Computed values

CuCd2AlSe4 in I-4 by hybrid DFT (HSE06) → volume 25.2 Å³ per atom
Hf2TiC3 in P-3m1, neutral Hf-on-Ti antisite, 48-atom cell, from the pure elements by r2SCAN+rVV10 → defect formation energy -0.26 eV
Ni4ZnAl in C2/m, (100)-oriented surface, 3.8 Å film by GAM → theoretical band gap 0.00 eV
Ba2UMnO6 in Fm-3m, neutral U antisite on the Mn site, 40-atom cell by DFT-PBEsol → mean outward shift of the defect site's first shell of neighbours -0.030 Å, largest shift of a host atom 0.139 Å